monoclinic Pd3Ca2As2 [C2/m] was studied in r2SCAN meta-GGA, where its EFG Vzz (Ca) equals 1.91 ×10²¹ V/m², its EFG asymmetry parameter η at the Ca site equals 0.28, its Ca quadrupolar coupling magnitude equals 1.89 MHz, its highest nuclear quadrupole resonance frequency of calcium equals 0.401 MHz, its EFG Vzz (As) equals -10.4 ×10²¹ V/m² and its EFG asymmetry parameter η at the As site equals 0.38.

hexagonal AlMn3Zr2 [P6_3/mmc] was studied in r2SCAN meta-GGA, where its EFG Vzz (Zr) equals -0.99 ×10²¹ V/m², its EFG asymmetry parameter η at the Zr site equals 0.15, its Zr quadrupolar coupling magnitude equals 4.22 MHz, its highest nuclear quadrupole resonance frequency of zirconium equals 1.26 MHz, its EFG Vzz (Mn) equals 2.77 ×10²¹ V/m² and its EFG asymmetry parameter η at the Mn site equals 0.42.

Within r2SCAN meta-GGA, hexagonal TiK2Si3O9 [P6_3/m] is found to have an EFG Vzz (K) of 2.99 ×10²¹ V/m², an EFG asymmetry parameter η at the K site of 0.00, a K quadrupolar coupling magnitude of 4.35 MHz, a highest nuclear quadrupole resonance frequency of potassium of 2.18 MHz, an EFG Vzz (Ti) of -0.91 ×10²¹ V/m² and an EFG asymmetry parameter η at the Ti site of 0.00.

Within r2SCAN meta-GGA, PbSbO2Cl [Cmcm] is found to have an EFG Vzz (Pb) of -4.14 ×10²¹ V/m², an EFG asymmetry parameter η at the Pb site of 0.21, an EFG Vzz (Sb) of -28.9 ×10²¹ V/m², an EFG asymmetry parameter η at the Sb site of 0.20, a Sb quadrupolar coupling magnitude of 379 MHz and a highest nuclear quadrupole resonance frequency of antimony of 113 MHz.

monoclinic Bi3InLa [P2_1/m] was studied in r²SCAN+rVV10, where its EFG Vzz (La) equals 3.33 ×10²¹ V/m², its EFG asymmetry parameter η at the La site equals 0.76, its La quadrupolar coupling magnitude equals 16.6 MHz, its highest nuclear quadrupole resonance frequency of lanthanum equals 3.34 MHz, its EFG Vzz (In) equals 7.22 ×10²¹ V/m² and its EFG asymmetry parameter η at the In site equals 0.69.

trigonal CdOsK2H6 [P-3m1] was studied in r2SCAN meta-GGA, where its EFG Vzz (K) equals 2.80 ×10²¹ V/m², its EFG asymmetry parameter η at the K site equals 0.00, its K quadrupolar coupling magnitude equals 4.08 MHz, its highest nuclear quadrupole resonance frequency of potassium equals 2.04 MHz, its EFG Vzz (Cd) equals -30.9 ×10²¹ V/m² and its EFG asymmetry parameter η at the Cd site equals 0.00.

tetragonal InCsO2 [I-42d] was studied in r2SCAN meta-GGA, where its EFG Vzz (Cs) equals 5.77 ×10²¹ V/m², its EFG asymmetry parameter η at the Cs site equals 0.00, its Cs quadrupolar coupling magnitude equals 0.479 MHz, its highest nuclear quadrupole resonance frequency of cesium equals 0.103 MHz, its EFG Vzz (In) equals 5.71 ×10²¹ V/m² and its EFG asymmetry parameter η at the In site equals 0.00.

Within r²SCAN+rVV10, FeTaTe4 [C2/m] is found to have an EFG Vzz (Fe) of -8.85 ×10²¹ V/m², an EFG asymmetry parameter η at the Fe site of 0.03, an EFG Vzz (Ta) of -13.2 ×10²¹ V/m², an EFG asymmetry parameter η at the Ta site of 0.62, a Ta quadrupolar coupling magnitude of 1010 MHz and a highest nuclear quadrupole resonance frequency of tantalum of 208 MHz.